Computed values

Ta2W3CN4 (P-6m2), O replacing N (O_N) (next to 6 W), x_O = 8.33% | GGA-PBE | electronic density of states near the Fermi level (within about 0.4 eV): 0.357 states/eV per atom